Computed values

Task: estimate the DFT (PBEsol) result for MgLaPt2Al2 (space group P-3m1, trigonal).
Answer: heat of formation -0.9 eV/atom

Q: What does DFT (r2SCAN) give for SiSn (space group I2_13, cubic)?
A: The heat of formation is 0.4 eV/atom.

Q: What does hybrid DFT (HSE06) give for Ta4Co7RuAl4 (space group P-43m, cubic) (remark: doubtful: it includes the strain energy of another functional's geometry)?
A: The heat of formation is -0.6 eV/atom.

Task: estimate the DFT (r2SCAN) result for CaMg2Cu2 (space group C2/m, monoclinic).
Answer: heat of formation -0.1 eV/atom

Task: estimate the r2SCAN+rVV10+SOC result for Hf3Zr3GaBi2 (space group P-62m, hexagonal) (remark: doubtful: it includes the strain energy of another functional's geometry).
Answer: heat of formation -0.5 eV/atom

Q: What does SG4 give for Zr5Zn4Ga (space group P4/mmm) (remark: doubtful: it includes the strain energy of another functional's geometry)?
A: The heat of formation is -0.3 eV/atom.

Q: What does DFT (LDA) give for TiPt3Se8 (space group P2/m, monoclinic) (remark: doubtful: it includes the strain energy of another functional's geometry)?
A: The heat of formation is -0.5 eV/atom.

Task: estimate the PET-OMAD-S (machine-learned potential) result for Mg5YAg6 (space group P2/m, monoclinic).
Answer: heat of formation -0.2 eV/atom

Q: What does SevenNet-0 (machine-learned potential) give for Y5TeSe5 (space group C2/m, monoclinic)?
A: The heat of formation is -1.8 eV/atom.

Task: estimate the MACE-MPA-0 (machine-learned potential) result for Zr2HfSiO8 (space group I-4, tetragonal).
Answer: heat of formation -3.4 eV/atom

Q: What does hybrid DFT (HSE06) give for GaAl4Sb5 (space group I-4m2, tetragonal)?
A: The heat of formation is -0.3 eV/atom.

Task: estimate the AM05 result for Sc3VO6 (space group R-3) (remark: doubtful: it includes the strain energy of another functional's geometry).
Answer: heat of formation -3.3 eV/atom